Simulation summary

formula  symmetry  system  functional  remark  result
beta-Ga₂O₃  -  zinc-hydrogen pair (Zn_Ga–Hᵢ), charge +1, spin 1/2, on the Ga site with 4 O at a mean 1.84 Å, about C1 symmetry, nucleus: Ga with 4 O at 1.81 to 1.91 Å, 1.91 Å from the atom with the most spin  PBEsol on HSE06 geometries  -  quadrupole coupling eQVzz/h of ⁶⁹Ga 26.1 MHz; net spin on the atom (in its Voronoi cell) -0.004 electrons
wurtzite GaN  P63mc  F on N's site next to Fe on Ga's site, charge +2, spin 5/2, about Cs symmetry, nucleus: Ga with 4 N at 1.94 to 1.95 Å, 3.23 Å from the atom with the most spin  DD-PBE0 on HSE06 geometries  -  quadrupole coupling eQVzz/h of ⁶⁹Ga -6.52 MHz; net spin on the atom (in its Voronoi cell) 0.015 electrons
monoclinic ZrO2  P21/c  Ga on Zr's site next to Ge on Zr's site, charge 0, spin 1/2, about C1 symmetry, nucleus: Ga with 4 O at 1.89 to 1.94 Å, part of the defect, 2.46 Å from the atom with the most spin  r2SCAN on HSE06 geometries  a lower, rearranged state exists  quadrupole coupling eQVzz/h of ⁶⁹Ga 32.0 MHz; net spin on the atom (in its Voronoi cell) -0.009 electrons
wurtzite AlN  -  boron-gallium pair (BAl–GaAl), charge +1, spin 1/2, about C1 symmetry, nucleus: Ga with 4 N at 1.93 to 2.04 Å, part of the defect, 3.74 Å from the atom with the most spin  HSE06  -  quadrupole coupling eQVzz/h of ⁶⁹Ga 16.4 MHz; field-gradient asymmetry η 0.50; net spin on the atom (in its Voronoi cell) 0.000 electrons